Computed values

When vanadium(IV) oxide(R) is calculated with PBEsol, the lattice constant a is 4.538 angstrom, the lattice parameter c is 2.804 angstrom, the volumetric mass density is 4.769 g/cm³, the mean nearest-neighbour distance is 1.905 angstrom, the shortest V–neighbor distance in the first coordination shell is 1.905 angstrom and the longest V–X distance (X = first-shell neighbor) is 1.919 angstrom. Experimentally, it has a = 4.54 Å (rutile, X-ray diffraction) and a density of 4.65 g/cm³ (tetragonal, theoretical density).
When InB7N8 (Cmm2) (at 4 GPa) is calculated with rev-vdW-DF2, the lattice constant a is 5.312 angstrom, the unit-cell edge length b is 11.89 angstrom, the lattice parameter c is 4.567 angstrom, the volumetric mass density is 3.485 g/cm³, the mean nearest-neighbour distance is 1.489 angstrom and the shortest In–neighbor distance in the first coordination shell is 1.861 angstrom.
We ran PBE on KScSTe (R3m) (-0.75% uniaxial strain along [11-20]) and found that its lattice constant a is 4.053 angstrom, its lattice parameter c is 23.48 angstrom, its volumetric mass density is 3.652 g/cm³, its mean nearest-neighbour distance is 2.864 angstrom, its shortest S–neighbor distance in the first coordination shell is 2.662 angstrom and its longest S–X distance (X = first-shell neighbor) is 2.676 angstrom.
When α-tin(II) oxide (P4/nmm) (+1.5% biaxial strain in the (001) plane) is calculated with PBE+D3(BJ), the lattice constant a is 3.895 angstrom, the lattice parameter c is 4.697 angstrom, the volumetric mass density is 6.277 g/cm³, the mean nearest-neighbour distance is 2.258 angstrom, the shortest O–neighbor distance in the first coordination shell is 2.258 angstrom and the longest O–X distance (X = first-shell neighbor) is 2.258 angstrom. Measurements on unstrained SnO (tP4, P4/nmm) find a = 3.81 Å. Measurements on unstrained SnO (tetragonal, P4/nmm) find a density of 6.446 g/cm³ (273 K).